Calculated properties

We ran r2SCAN on Ir3Ti4 (space group R-3) and found that its formation energy per atom is -0.9 eV/atom.
When PbCdTe2 (space group P4/mmm) is calculated with PET-OMAD-S (machine-learned potential), the formation energy per atom is -0.3 eV/atom.
We ran WC on Pd5Si (space group C2/m) (remark: doubtful: it includes the strain energy of another functional's geometry) and found that its formation energy per atom is -0.4 eV/atom.
When In2Ge2O7 (space group Fd-3m) is calculated with PBEsol, the formation energy per atom is -1.8 eV/atom.
When Zn2LaSbAs (space group P4/nmm) is calculated with HSE06, the formation energy per atom is -0.5 eV/atom.
We ran optB88-vdW on MgV4Co5 (space group P4/mmm) (remark: doubtful: it includes the strain energy of another functional's geometry) and found that its formation energy per atom is -0.1 eV/atom.
When CdCu2GeTe4 (space group I-4) is calculated with PBEsol, the formation energy per atom is 0.0 eV/atom.
When CoPSe (space group P2_1/c) is calculated with LDA (remark: doubtful: it includes the strain energy of another functional's geometry), the formation energy per atom is -0.6 eV/atom.
When LuLiNaSbS4 (space group P2/m) is calculated with revTPSS (remark: doubtful: it includes the strain energy of another functional's geometry), the formation energy per atom is -1.3 eV/atom.
When γ-Nb4N3 (space group I4/mmm) is calculated with RPA@r²SCAN, the formation energy per atom is -1.1 eV/atom.
We ran BEEF-vdW on AgUSb2 (space group P4/nmm) and found that its formation energy per atom is -0.3 eV/atom.
We ran r2SCAN on NbTaN2 (space group P3m1) and found that its formation energy per atom is -0.9 eV/atom.